zircon-type BiVO₄, biaxially strained by +0.8% in the (001) plane by PBEsol → calculated energy band gap 2.61 eV
ordered Ga₀.₃₇₅Al₀.₆₂₅N [P3m1] by PBEsol → frequency of the lowest Γ-point optical mode (negative values denote imaginary frequencies) 71.77 cm^-1, lattice thermal conductivity (κ_xx + κ_yy + κ_zz)/3 at 300 K 131.4 W/(m K), phonon thermal conductivity κ_ph in the plane normal to c at 300 K 164.8 W/(m K), κ_ph ∥ c at 300 K 64.64 W/(m K), isotopically pure lattice thermal conductivity κ_pure at 300 K, averaged over x, y and z 138.5 W/(m K)
ilmenite NiTiO₃, +1.5% [1-100] uniaxial strain by r²SCAN+rVV10 (remark: not the ground state) → maximum site-projected spin moment 1.653 μB, strain energy per atom 1.699 meV/atom, uniaxial tensile stress (negative in compression) 3.657 GPa; vs experiment: unstrained NiTiO3 (trigonal, R-3): ordered moment = 2.2 μB (for Ni, 4.2 K)
HfVInN [P-3m1] by MACE-MPA-0 (machine-learned potential) → frequency of the lowest Γ-point optical mode (negative values denote imaginary frequencies) 48.88 cm^-1